Computed values

1. Mg segregant at the Ta-terminated Rh(111)/WC-type TaN(0001) coincidence interface, one solute atom per 1.00 nm², matched at 16:13 surface cells, rotated by 13.9°, TaN strained by 1.5% and 1.5%: r2SCAN meta-GGA (remark: not checked against measurements; an idealized interface, with no sites tried inside the TaN; the host has moments that may be an artifact; the conductor would break within itself first) E<sub>seg</sub>^FS, solute from a bulk substitutional site in Rh to the Rh fracture surface (negative = binding) -0.76 eV